Simulation summary

At the SevenNet-l3i5 (machine-learned potential) level, the (110) surface of ZrSnS4 in Imma (7.6 Å film) shows a surface energy σ of 0.3 J/m^2. At the HSE06@PBE level, Ta2O5 in C2/m shows a calculated width of the largest electronic gap close to EF of 4.960 eV and a calculated energy of the lowest unoccupied state relative to the highest occupied state of 4.960 eV. In the lab, Ta2O5 (phase not stated) shows a band gap of 4.2 eV (300 K).